Simulation summary

compound & system & theory & remark & relative energy with respect to the ferroelectric Pca2_1 phase [meV per formula unit] \\
\hline
HfO$_2$:Dy (18.8 cat%) in the monoclinic P21/c phase with compensating V_O on 4.69% of sites & stress-free, Hf$_{26}$Dy$_6$O$_{61}$ SQS supercell, one configuration & HSE06 on r2SCAN+rVV10 geometries & not checked against measurements; the polar phase is strongly distorted & -24.6 \\